Relaxed structures from a DFT study of the recoil ejection of Ni from the surface of bare Ni(110)

They can include metastable forms, forms that only their symmetry keeps from distorting, and reference structures, such as a clean host or a free molecule. Many lattices were held, and may come from another functional. Learned potentials proposed many of the starting structures, and made any amorphous part.

A slab (64 Ni atoms, net moment 46.1 μB), relaxed in r2SCAN with the first 24 atoms held:
64
Lattice="9.8011 0 0 0 6.9305 0 0 0 22.6" pbc="T T F"
Ni 1.225 1.733 2
Ni 3.675 1.733 2
Ni 6.126 1.733 2
Ni 8.576 1.733 2
Ni 1.225 5.198 2
Ni 3.675 5.198 2
Ni 6.126 5.198 2
Ni 8.576 5.198 2
Ni 0 0 3.225
Ni 2.45 0 3.225
Ni 4.901 0 3.225
Ni 7.351 0 3.225
Ni 0 3.465 3.225
Ni 2.45 3.465 3.225
Ni 4.901 3.465 3.225
Ni 7.351 3.465 3.225
Ni 1.225 1.733 4.45
Ni 3.675 1.733 4.45
Ni 6.126 1.733 4.45
Ni 8.576 1.733 4.45
Ni 1.225 5.198 4.45
Ni 3.675 5.198 4.45
Ni 6.126 5.198 4.45
Ni 8.576 5.198 4.45
Ni 0 0 5.692
Ni 2.45 0 5.692
Ni 4.901 0 5.692
Ni 7.351 0 5.692
Ni 0 3.465 5.691
Ni 2.45 3.465 5.691
Ni 4.901 3.465 5.691
Ni 7.351 3.465 5.691
Ni 1.225 1.734 6.906
Ni 3.675 1.734 6.906
Ni 6.126 1.734 6.906
Ni 8.576 1.734 6.906
Ni 1.225 5.196 6.907
Ni 3.675 5.197 6.907
Ni 6.126 5.196 6.907
Ni 8.576 5.197 6.907
Ni 0 0.001 8.145
Ni 2.45 0 8.146
Ni 4.901 0.001 8.146
Ni 7.351 0 8.146
Ni 0 3.465 8.15
Ni 2.45 3.465 8.15
Ni 4.901 3.465 8.15
Ni 7.351 3.465 8.15
Ni 1.225 1.732 9.397
Ni 3.675 1.732 9.397
Ni 6.126 1.732 9.397
Ni 8.576 1.732 9.397
Ni 1.225 5.198 9.397
Ni 3.676 5.198 9.397
Ni 6.126 5.198 9.397
Ni 8.576 5.198 9.397
Ni 0 0 10.509
Ni 2.45 0 10.509
Ni 4.901 0 10.509
Ni 7.351 0 10.509
Ni 0 3.465 10.51
Ni 2.45 3.465 10.51
Ni 4.901 3.465 10.51
Ni 7.351 3.465 10.51
